First-principles data

According to r2SCAN, the vanadium ruthenium phosphide VRuP in P$\bar{6}$2m has a volume of 13 Å³ per atom.